Within r2SCAN, cubic Ba2GaTaO6 in #225 is found to have a softest optical mode frequency at q = 0 (negative if unstable) of 131.9 cm⁻¹, a direction-averaged lattice contribution to the thermal conductivity at 300 K of 7.697 W m⁻¹ K⁻¹ and an orientation-averaged phonon thermal conductivity at 300 K for isotopically pure material of 7.727 W m⁻¹ K⁻¹. Within r2SCAN+D3(BJ), Li2TeIBr5 in Cm is found to have a softest optical mode frequency at q = 0 (negative if unstable) of 59.44 cm⁻¹.